{"formula": "Cu-Au compound Cu5Au", "sg": "Cm", "xc": "r²SCAN", "formation energy from the elements [eV per atom]": 0.02}